Computed values

We ran MPB, on r2SCAN with the gap of HSE06 on Sc₄Sb₄SeS₁₁ in P1, #1 (gap: HSE06, wavelength: 1310, height: 262) and found that its least pitch of two waveguides at 1310 nm is 1004 nm.